Calculated properties

trigonal LaBSiO5 [P31, #144], neutral silicon self-interstitial, 24-atom cell, from the pure elements
functional: r²SCAN
formation energy: 5.49 eV

orthorhombic intermetallic BaCo2Ga5(100) surface [Immm, #71], 4.0 Å film
functional: r²SCAN
work function: 2.88 eV

tetragonal SrCaRh2Ge2 (strontium calcium rhodium germanide) [P4mm, #99]
functional: PBEsol+DMFT
largest lasting moment of a d shell in the paramagnet: 0.024 μB
largest instantaneous moment of a d shell: 1.154 μB

WV3Se8 (tungsten vanadium selenide), neutral vacant vanadium site (site 3 of 3) in a sheet, 36-atom cell
functional: PBEsol
work function: 5.31 eV

monoclinic Hf2ZrPd4Si4 (hafnium zirconium palladium silicide) [C2/m, #12], neutral hafnium-on-palladium antisite, 33-atom cell, from the pure elements
functional: r²SCAN
formation energy: 2.23 eV

trigonal SrCu2Se2 (strontium copper selenide) [P-3m1, #164], (11-20) surface, 10.3 Å film
functional: HISS
remark: doubtful: it includes the strain energy of another functional's geometry
surface energy: 0.45 J/m2

Cu2ZnAl2 [Pmmn], (100) surface, 6.1 Å film
functional: PBEsol
density of states within about 0.2 eV of the Fermi level: 0.362 states/eV per atom

Ca2RhF8 [C2/m]
functional: HSE06
formation energy: -2.99 eV/atom